DFT results

BaSr2CaO4 (No. 123)
functional: SevenNet-0 (machine-learned potential)
polycrystalline shear modulus in the Voigt-Reuss-Hill approximation: 43.82 GPa
VRH-averaged elastic modulus E: 111.7 GPa
maximum phonon frequency at Γ (simulation cell): 318.9 cm^-1
polycrystalline Poisson's ratio ν (Hill average): 0.275
longitudinal sound velocity vl (polycrystalline): 5.444 km s⁻¹
isotropic aggregate VS: 3.034 km s⁻¹

GaAsS4 (No. 82)
functional: GGA-PBEsol
average volume per atom: 23.3 Å3/atom

ScAlN2 (No. 160), under 8 GPa
functional: GLLB-SC
remark: doubtful
average electron effective mass: 1.81 m0

Ba2ZnSeO6 (No. 225), (001) biaxial strain, ε∥ = +2.4%, ε⊥ = 0
functional: PET-MAD-S 1.6+D3(BJ) (machine-learned potential)
strain energy Es: 11.86 meV per atom
mean in-plane stress (negative in compression): 5.685 GPa

zinc-blende CdTe (F-43m), +2.25% shear strain between [110] and [001]
functional: sX-LDA
theoretical E_gap: 1.12 eV
measured: unstrained CdTe (cubic, F-43m): band gap = 1.44 eV (direct)

KGaGe (P63/mmc)
functional: r²SCAN0
theoretical E_gap: 1.52 eV

Eu3Bi2 (P-3m1)
functional: HSE06
bulk modulus K: 29 GPa

ZrSiC2 (R3m)
functional: TM
average volume per atom: 13.2 Å3/atom